Simulation summary

DFT-PBEsol run on Cu9Co4Ru in P-6m2 finished: enthalpy of formation = 0.16 eV/atom
DFT-HSE06 run on Zr5Te4 in I4/m, (101) surface, 10.8 Å film finished: vacuum work function = 3.38 eV
DFT-HSE06 run on Rh2RuTa in P4/mmm, iridium at the ruthenium position, sublattice concentration 1/8 finished: DOS within ~0.4 eV of EF = 0.465 states/eV per atom
DFT-PBEsol run on BiSnIn(100) in I4mm, 7.2 Å thick finished: vacuum work function = 3.86 eV
PBEsol+D3(BJ) run on MgHgZnCdS4 in Cm finished: hole eff. mass (directional harmonic avg.) = 0.289 m_e
DFT-HSE06 run on TaW5Mo2 in Pbam, neutral W vacancy (site 1 of 3), 32-atom cell, from the pure elements (remark: doubtful: it includes the strain energy of another functional's geometry) finished: E_form = 4.91 eV
HSE12s+SOC run on Ir2InGa in P4/mmm, (110) surface, 8.4 Å film finished: vacuum work function = 4.78 eV
rVV10 run on Bi2O2BrI in P4mm, sheet, 2 layers finished: hole eff. mass (directional harmonic avg.) = 0.501 m_e
DFT-r2SCAN run on FeTiP in P-62m finished: average volume per atom = 12.0 A^3/atom
DFT-HSE06 run on ordered In0.75Al0.25As in P3m1 finished: average volume per atom = 27.0 A^3/atom
MACE-MPA-0 (machine-learned potential) run on ZnPtRhTi in I-4m2 finished: elastic modulus C44 = 90.19 GPa, isotropic Poisson ratio (VRH) = 0.324
DFT-r2SCAN run on Sn2Ag2La in P4/nmm finished: DOS within ~0.4 eV of EF = 0.376 states/eV per atom
DFT-PBEsol run on Sn3Cu2Ag2Pd5 in Imm2 finished: DOS within ~0.4 eV of EF = 0.385 states/eV per atom
PBEsol+D3(BJ) run on CsH2I(100) in Pmmn, 10.8 Å thick finished: computed VBM–CBM gap = 4.29 eV
PET-OMat-S (machine-learned potential) run on Ti3Si5C8 in Pm, P substituting for C (site 3 of 8), 1 in 16 finished: substitutional energy = 0.63 eV
HSEsol+SOC run on BiGaPt2Zr2 in I-42d finished: computed direct gap Eg,dir = 1.114 eV, hole eff. mass (directional harmonic avg.) = 0.450 m_e